DFT results

[hybrid DFT (HSE06)] Ta2NbRh9 in P-3m1, #164 (remark: without LO-TO splitting): highest Γ-point phonon frequency = 269 1/cm
[DFT (PBEsol)] InGaAl2Sb4 in P-42m, #111 (remark: without LO-TO splitting): highest Γ-point phonon frequency = 314 1/cm
[DFT (r2SCAN)] YCo4Ga in F-43m, #216 (remark: without LO-TO splitting): highest Γ-point phonon frequency = 287 1/cm
[DFT (PBEsol)] scandium disilicide in P6/mmm, #191, using the YSi2 cell parameters (remark: without LO-TO splitting): highest Γ-point phonon frequency = 410 1/cm
[PET-OMAD-S (machine-learned potential)] Al2SiSe in I-42d (remark: without LO-TO splitting): highest Γ-point phonon frequency = 477 1/cm
[SevenNet-l3i5 (machine-learned potential)] RuPdP in F-43m, #216 (remark: without LO-TO splitting): highest Γ-point phonon frequency = 220 1/cm
[MACE-MPA-0 (machine-learned potential)] Hg4Se3S in Amm2, #38, at 1 GPa (remark: without LO-TO splitting): highest Γ-point phonon frequency = 223 1/cm
[PET-OMat-S (machine-learned potential)] Cs3TaS4 in I-43m, #217, using the Tl3TaS4 cell parameters (remark: without LO-TO splitting): highest Γ-point phonon frequency = 418 1/cm
[Stillinger-Weber (force field)] Cd5S2Se3 in R3m, #160, (0001) in-plane biaxial strain of +1% (remark: without LO-TO splitting): highest Γ-point phonon frequency = 362 1/cm
[DFT (PBEsol)] CdMn2ZrO6 in R3 (remark: without LO-TO splitting): highest Γ-point phonon frequency = 596 1/cm
[PET-MAD-S 1.6 (machine-learned potential)] titanium monosulfide in P63/mmc, #194, -1.2% uniaxial strain parallel to [1-100] (remark: without LO-TO splitting): highest Γ-point phonon frequency = 333 1/cm
[DFT (r2SCAN)] Al3InSi2O10 in Pnn2, #34, using the Al3GaSi2O10 cell parameters (remark: without LO-TO splitting): highest Γ-point phonon frequency = 1088 1/cm
[DFT (r2SCAN)] MgCd3Hg2Te6 in P3m1, +1.2% uniaxial strain along [1-100] (remark: without LO-TO splitting): highest Γ-point phonon frequency = 259 1/cm
[DFT (r2SCAN)] Cs2SICl3Br2 in Fmm2, #42 (remark: without LO-TO splitting): highest Γ-point phonon frequency = 311 1/cm
[vdW-DF-C09] SrCaO2 in I41/amd, #141 (remark: without LO-TO splitting): highest Γ-point phonon frequency = 363 1/cm
[DFT (PBEsol)] HfSi3CGe3 in Pmm2, #25 (remark: without LO-TO splitting): highest Γ-point phonon frequency = 697 1/cm